{"compound": "Zn-O bond cleavage in Zn(OH)(H2O)2-OGa(OH)2(H2O) (a cluster model for In, Ga, Zn or Sn oxides such as IGZO or ITO) by aqueous HF", "system": "3 further explicit waters, etchant at 1 mol/L, a path on which the metal first binds the new group", "method": "r²SCAN-D4/SMD//B3LYP-D4", "remark": "this method missed its lab check; the change with temperature is unreliable; the metal has fewer neighbors than in many solids, so may react far more easily than its film; the metal may hold too few waters; ωB97M-V's barriers on metals are below measured ones; forms with a further bridge, which can be much lower, were left out", "base-10 logarithm of the per-bond Eyring rate in s⁻¹ at 80 °C and an etchant concentration of 1 mol L⁻¹": 9.2}
{"compound": "aqueous cleavage of the Si-Cl bond of Si(OSiH3)3-Cl (a cluster model of SiO2 with leftover Cl) by water (helped by HF)", "system": "3 further explicit waters, etchant at 1 mol/L, associative path", "method": "r²SCAN-D4/SMD//B3LYP-D4", "remark": "this method missed its lab check; the change with temperature is unreliable", "base-10 logarithm of the per-bond Eyring rate in s⁻¹ at 80 °C and an etchant concentration of 1 mol L⁻¹": 2.7}
{"compound": "cleavage of the Si–C bond in Si(OH)3-CH2SiH3 (model cluster for SiC or SiCO) by aqueous OH⁻", "system": "1 further explicit water, etchant at 1 mol/L, associative path", "method": "r²SCAN-D4/SMD//B3LYP-D4", "remark": "this method missed its lab check; the change with temperature is unreliable; with so few waters the separated reactants lie too high, so the etchant seems too reactive", "base-10 logarithm of the per-bond Eyring rate in s⁻¹ at 80 °C and an etchant concentration of 1 mol L⁻¹": -0.5}
{"compound": "the aqueous cleavage of the Si-O bond of Si(OSiH3)F2-OSiH3 (a cluster model of SiO2) by HF", "system": "no further explicit waters, etchant at 1 mol/L, associative path", "method": "PBE0-D3(BJ)/SMD//B3LYP-D4", "remark": "this method missed its lab check; the change with temperature is unreliable", "base-10 logarithm of the per-bond Eyring rate in s⁻¹ at 80 °C and an etchant concentration of 1 mol L⁻¹": -4.4}
{"compound": "the aqueous cleavage of the Si-F bond of Si(OSiH3)3-F (a cluster model of fluorinated SiO2) by water (helped by NH4⁺)", "system": "3 further explicit waters, etchant at 1 mol/L, associative path", "method": "ωB97M-V/C-PCM//B3LYP-D4", "remark": "this method missed its lab check; the change with temperature is unreliable", "base-10 logarithm of the per-bond Eyring rate in s⁻¹ at 80 °C and an etchant concentration of 1 mol L⁻¹": -3.6}
{"compound": "aqueous oxidation of the Si-H bond of Si(OSiH3)3-H (a cluster model of silicon's native oxide) by HO2⁻", "system": "3 further explicit waters, etchant at 1 mol/L, multistep oxidation", "method": "ωB97M-V/C-PCM//B3LYP-D4", "remark": "this method missed its lab check; the change with temperature is unreliable; probably too high, as this functional overestimates saddles with a long O-O bond", "base-10 logarithm of the per-bond Eyring rate in s⁻¹ at 80 °C and an etchant concentration of 1 mol L⁻¹": 2.0}
{"compound": "the aqueous cleavage of the Si-N bond of SiF3-NHSiH3 (a cluster model of silicon nitride) by water (helped by H3PO4)", "system": "3 further explicit waters, etchant at 1 mol/L, associative path", "method": "PBE0-D3(BJ)/SMD//B3LYP-D4", "remark": "this method missed its lab check; the change with temperature is unreliable; ωB97M-V's Si-N barriers are far below those from measured etch rates", "base-10 logarithm of the per-bond Eyring rate in s⁻¹ at 80 °C and an etchant concentration of 1 mol L⁻¹": 6.9, "base-10 logarithm of the per-bond Eyring rate in s⁻¹ at 160 °C and an etchant concentration of 1 mol L⁻¹": 6.0}
{"compound": "F⁻-induced Si–O bond scission in the SiO2 model cluster Si(OSiH3)2(OH)-OSiH3 in water", "system": "3 further explicit waters, etchant at 1 mol/L, associative path", "method": "ωB97M-V/C-PCM//B3LYP-D4", "remark": "this method missed its lab check; the change with temperature is unreliable", "base-10 logarithm of the per-bond Eyring rate in s⁻¹ at 80 °C and an etchant concentration of 1 mol L⁻¹": 1.1}
{"compound": "rupture of the Si–N linkage of the Si(NH2)2-NH moiety in a ring-shaped silicon nitride model cluster, Si(NH2)2NH(SiH2NH), by the HF2⁻ ion in water", "system": "3 further explicit waters, etchant at 1 mol/L, associative path", "method": "r²SCAN-D4/SMD//B3LYP-D4", "remark": "this method missed its lab check; the change with temperature is unreliable; ωB97M-V's Si-N barriers are far below those from measured etch rates", "base-10 logarithm of the per-bond Eyring rate in s⁻¹ at 80 °C and an etchant concentration of 1 mol L⁻¹": 6.4}
{"compound": "the aqueous cleavage of the Si-F bond of Si(OSiH3)3-F (a cluster model of fluorinated SiO2) by water (helped by NH3)", "system": "3 further explicit waters, etchant at 1 mol/L, associative path", "method": "PBE0-D3(BJ)/SMD//B3LYP-D4", "remark": "this method missed its lab check; the change with temperature is unreliable", "base-10 logarithm of the per-bond Eyring rate in s⁻¹ at 80 °C and an etchant concentration of 1 mol L⁻¹": 3.4}
{"compound": "aqueous Si-N acid hydrolysis of Si(OH)3-NHSi(OH)3 (SiN cluster model) with H3O⁺", "system": "3 further explicit waters, etchant at 1 mol/L, associative path", "method": "r²SCAN-D4/SMD//B3LYP-D4", "remark": "this method missed its lab check; the change with temperature is unreliable; ωB97M-V's Si-N barriers are far below those from measured etch rates", "base-10 logarithm of the per-bond Eyring rate in s⁻¹ at 80 °C and an etchant concentration of 1 mol L⁻¹": 5.7, "base-10 logarithm of the per-bond Eyring rate in s⁻¹ at 160 °C and an etchant concentration of 1 mol L⁻¹": 5.1}
{"compound": "H3PO4-assisted aqueous Si–N bond hydrolysis at Si(NH2)2-NH in the cyclic silicon nitride cluster model Si(NH2)2NH(SiH2NH)", "system": "3 further explicit waters, etchant at 1 mol/L, associative path", "method": "PBE0-D3(BJ)/SMD//B3LYP-D4", "remark": "this method missed its lab check; the change with temperature is unreliable; probably overstates the barrier, as another protonated group would leave first; another path, with a much lower barrier, may be taken instead; ωB97M-V's Si-N barriers are far below those from measured etch rates", "base-10 logarithm of the per-bond Eyring rate in s⁻¹ at 80 °C and an etchant concentration of 1 mol L⁻¹": 0.4, "base-10 logarithm of the per-bond Eyring rate in s⁻¹ at 160 °C and an etchant concentration of 1 mol L⁻¹": 2.7}